First-principles data

Q: What does HISS give for interstitial H near the interface of amorphous SiO2 on monolayer MoS2 (7.7 Å into the amorphous SiO2 from interface 2, bonded to 1 O at charge +1, bonded to 1 Si at charge -1) (remark: one site in one model; a metastable level in HSE06; the same calculation in HSE06 missed its lab check)?
A: The CTL (0/-1) referenced to the VBM of single-layer MoS₂ is 1.57 eV.

Task: estimate the HISS result for an extra oxygen atom in an interstitial position near the boundary between HfO₂ (amorphous) and MoS₂ (monolayer) (0.2 Å into the monolayer MoS2 from interface 2, bonded to 1 Hf + 1 S at charge 0, bonded to 1 H + 2 Hf at charge -2) (remark: one site in one model; the defect moves or rebonds away from this site; its depth differs with its charge; the same calculation in HSE06 missed its lab check).
Answer: CTL (0/-2) referenced to the VBM of single-layer MoS₂ 2.05 eV